Simulation summary

With transition-state theory on ωB97M-V//r2SCAN+rVV10, we obtain for the reaction O-H* + Ru(PhEt)(Et-chd) → O-Ru(PhEt)(Et-chd·H)* (Ru(PhEt)(Et-chd) = (1-ethyl-1,4-cyclohexadiene)(ethylbenzene)ruthenium) on a-Ta$_{2}$O$_{5}$ (4.7 OH/nm²) (1.27 nm² cell, gas at 10 Pa) (remark: r2SCAN+rVV10 missed its lab check on sticking probabilities; a lower path may exist; a structure isn't fully relaxed; one patch of a glass that a learned potential made; the path runs on past a lower product; the product can fall back, so it assumes a further step that takes 1 s; the slab has a lower form) a log10 of the net rate per site in s⁻¹ at 150 °C, ignoring competing reactions of -7.6, a log10 of the net rate per site in s⁻¹ at 250 °C, ignoring competing reactions of -6.9, a log10 of the net rate per site in s⁻¹ at 350 °C, ignoring competing reactions of -8.3 and a log10 of the net rate per site in s⁻¹ at 450 °C, ignoring competing reactions of -9.4. Calculations on the reaction C6H17N2Si* → CH2* + C5H15N2Si* at a full inhibitor layer of bis(dimethylamino)dimethylsilane (bound by SiMe2(NMe2)2 → SiC6H17N2* + ½ H2; 1.2 per nm²) on bare platinum(111) (1.67 nm² cell) with transition-state theory on rev-vdW-DF2//r2SCAN+rVV10 (remark: r2SCAN+rVV10 missed its lab check on layers' densities and losses; faster ways of decomposing weren't searched; the product can fall back, so it assumes a further step that takes 1 s; the products may lie far above their lowest places; with estimated vibrations) yield a log10 of the net rate per site in s⁻¹ at 150 °C, ignoring competing reactions of -0.4, a log10 of the net rate per site in s⁻¹ at 250 °C, ignoring competing reactions of 0.5, a log10 of the net rate per site in s⁻¹ at 350 °C, ignoring competing reactions of 0.4 and a log10 of the net rate per site in s⁻¹ at 450 °C, ignoring competing reactions of 0.4. Calculations on the reaction O-H* + AlH3(NMe3) → O-AlH2(NMe3)* + H2 (AlH3(NMe3) = trihydrido(trimethylamine)aluminium) at a full inhibitor layer of (dimethylamino)trimethylsilane (bound by SiMe3(NMe2) + H* → SiC3H9* + C2H7N; 0.7 per nm²) on methylated amorphous SiO$_{2}$ with 2.8 Si-CH$_{3}$/nm² and 1.4 OH/nm² (model of SiOCH) (1.45 nm² cell, gas at 10 Pa) with transition-state theory on optB88-vdW//r2SCAN+rVV10 (remark: not checked against measurements; one patch of a glass that a learned potential made; the slab may have a lower form; with estimated vibrations) yield a log10 of the net rate per site in s⁻¹ at 150 °C, ignoring competing reactions of -10.4, a log10 of the net rate per site in s⁻¹ at 250 °C, ignoring competing reactions of -8.6 and a log10 of the net rate per site in s⁻¹ at 350 °C, ignoring competing reactions of -7.3. With transition-state theory on rev-vdW-DF2//r2SCAN+rVV10, we obtain for the reaction MoF6 → MoF5* + F* at a full inhibitor layer of ethanol (bound by EtOH + OH* → C2H5O* + H2O; 5.4 per nm²), less one molecule per cell, on amorphous Al2O3 with 7.2 OH per nm² (1.11 nm² cell, gas at 10 Pa) (remark: not checked against measurements; one patch of a glass that a learned potential made; other bonds change too; the inhibitors move aside, over an unknown barrier; the product can fall back, so it assumes a further step that takes 1 s; the slab has a lower form; with estimated vibrations) a log10 of the net rate per site in s⁻¹ at 250 °C, ignoring competing reactions of -8.7. Calculations on the reaction Ru(dmpd)* + H2 → RuH* + Hdmpd on hydroxylated monoclinic ZrO2(-111), with 4.5 bridging OH per nm², carrying the product of O-H* + Ru(dmpd)2 → O-Ru(dmpd)* + Hdmpd (1.33 nm² cell, gas at 10 Pa) with transition-state theory on ωB97M-V//r2SCAN+rVV10 (remark: not checked against measurements; a structure isn't fully relaxed; includes a rearrangement of the surface; the precursor's own reaction is doubtful; the product can fall back, so it assumes a further step that takes 1 s; with estimated vibrations) yield a log10 of the net rate per site in s⁻¹ at 150 °C, ignoring competing reactions of -12.7, a log10 of the net rate per site in s⁻¹ at 250 °C, ignoring competing reactions of -12.4, a log10 of the net rate per site in s⁻¹ at 350 °C, ignoring competing reactions of -12.2 and a log10 of the net rate per site in s⁻¹ at 450 °C, ignoring competing reactions of -12.1. Calculations on the reaction O-H* + Ru(EtCp)2 → O-Ru(EtCp)* + EtCpH (Ru(EtCp)2 = bis(ethylcyclopentadienyl)ruthenium) at a full inhibitor layer of pyridine (bound by pyridine → C5H4N* + H*; 2.0 per nm²) on amorphous MoO3 with 4.1 OH per nm² (a model of molybdenum's native oxide) (1.46 nm² cell, gas at 10 Pa) with transition-state theory on rev-vdW-DF2//r2SCAN+rVV10 (remark: not checked against measurements; a higher saddle may lie on the way; a structure isn't fully relaxed; its electronic state is in doubt; no saddle was found; one patch of a glass that a learned potential made; the products lie above the transition state; with estimated vibrations) yield a log10 of the net rate per site in s⁻¹ at 150 °C, ignoring competing reactions of -10.9, a log10 of the net rate per site in s⁻¹ at 250 °C, ignoring competing reactions of -8.0 and a log10 of the net rate per site in s⁻¹ at 350 °C, ignoring competing reactions of -6.0. With transition-state theory on optB88-vdW//r2SCAN+rVV10, we obtain for the reaction MoF6 → MoF4* + F* + F* at a full inhibitor layer of (dimethylamino)trimethylsilane (bound by SiMe3(NMe2) → SiC5H14N* + ½ H2; 2.0 per nm²), less one molecule per cell, on bare molybdenum(110) (1.54 nm² cell, gas at 10 Pa) (remark: not checked against measurements; from a constrained structure, not a true saddle; other bonds change too; with estimated vibrations) a log10 of the net rate per site in s⁻¹ at 250 °C, ignoring competing reactions of 4.2, a log10 of the net rate per site in s⁻¹ at 400 °C, ignoring competing reactions of 4.1 and a log10 of the net rate per site in s⁻¹ at 550 °C, ignoring competing reactions of 4.1. Calculations on the reaction Hf(NMe2)4 → HfC8H24N4(H)* (in which the surface's O-H bond parts, with what it took from the surface in brackets; Hf(NMe2)4 = tetrakis(dimethylamido)hafnium) at a full inhibitor layer of 1-octanethiol (bound by OctSH + OH* → C8H17S* + H2O; 4.2 per nm²) on amorphous HfO2 with 6.7 OH per nm² (1.19 nm² cell, gas at 10 Pa) with transition-state theory on r2SCAN+rVV10 (remark: not checked against measurements; from a constrained structure, not a true saddle; one patch of a glass that a learned potential made; the final products' energy is unknown; with estimated vibrations) yield a log10 of the net rate per site in s⁻¹ at 150 °C, ignoring competing reactions of -43.1, a log10 of the net rate per site in s⁻¹ at 250 °C, ignoring competing reactions of -35.9 and a log10 of the net rate per site in s⁻¹ at 350 °C, ignoring competing reactions of -31.0.